Within r2SCAN, a (210)-oriented orthorhombic Ga₂Sr₂S₅ surface (space group Pbca) (remark: perhaps lowered by a distortion) is found to have an E_surf of 0.61 J m-2.
Within r2SCAN+rVV10, monoclinic Ho₂O₆S (space group C2/c) is found to have a rigidity modulus of 59 GPa and a Young's modulus (Y) of 156 GPa.
hexagonal CuY₃GeSe₇ (space group P6₃) was studied in r2SCAN+rVV10, where its LTC in the direction of easiest heat flow at 300 K from the phonon Boltzmann equation at the r2SCAN level equals 1.52 W/mK.
monoclinic Nb₃InO₉ (space group P2₁) was studied in PBEsol, where its maximum longitudinal piezoelectric stress coefficient equals 5.21 C/m2, its piezoelectric d coefficient for hydrostatic loading equals 26.02 pC/N, its highest piezoelectric coupling k² for thickness-longitudinal vibration equals 19.3 %, its maximum thickness-shear mode (TSM) coupling k² equals 9.6 %, its highest e31,f of a substrate-clamped film equals 1.42 C/m2 and its maximum energy harvesting figure of merit e31,f²/ε equals 4.1 GPa.